Computed values

Formula  Case  Functional  Remark  Result
Al2O3(0001) (α phase, clean surface)  surface O atom (bonded to 3 Al, and to Si of the adsorbate; 0.1 Å above the adsorbate-free surface's top heavy atom) beside the adsorbed product of the step SiMe3(NMe2) → SiMe3* + NMe2*, coverage 0.73 per nm²  r2SCAN ΔSCF on r2SCAN+rVV10 geometries  its lab check passed, but had no case like this; the product may have lower forms  O 1s XPS peak position on a binding-energy scale zeroed at the adsorbate-free surface's vacuum level and calibrated with one measured line 536.57 eV; EB(O 1s) − EB(substrate O 1s) 1.23 eV; ΔBE_initial(O 1s) vs. substrate peak 1.14 eV; final-state term of ΔEB(O 1s) relative to the substrate peak 0.09 eV
hydroxylated monoclinic HfO2 (-111) facet with 2.3 terminal OH and 2.3 μ-OH groups per nm²  surface O atom (bonded to H and Hf, and to Mg of the adsorbate; accepting an H bond from O; 0.2 Å above the adsorbate-free surface's top heavy atom) beside intact adsorbed MgCp2, coverage 0.76 per nm²  r2SCAN ΔSCF on r2SCAN+rVV10 geometries  its lab check passed, but had no case like this; partly dissociated, with a bond stretched by over 18%  O 1s XPS peak position on a binding-energy scale zeroed at the adsorbate-free surface's vacuum level and calibrated with one measured line 536.72 eV; EB(O 1s) − EB(substrate O 1s) 1.52 eV; ΔBE_initial(O 1s) vs. substrate peak 0.39 eV; final-state term of ΔEB(O 1s) relative to the substrate peak 1.13 eV
α-cristobalite SiO2(101) with 4.9 single silanols per nm²  surface O atom (bonded to Si, and to Ga of the adsorbate; 0.3 Å below the adsorbate-free surface's top heavy atom) beside the adsorbed product of the step O-GaMe2* + H2O → O-GaMe(OH)* + CH4 (earlier: GaMe3 binds at O-H and loses Me as CH4), coverage 0.61 per nm²  PBEsol ΔSCF on r2SCAN+rVV10 geometries  its lab check passed, but had no case like this; the product may have lower forms  O 1s XPS peak position on a binding-energy scale zeroed at the adsorbate-free surface's vacuum level and calibrated with one measured line 536.75 eV; EB(O 1s) − EB(substrate O 1s) -1.19 eV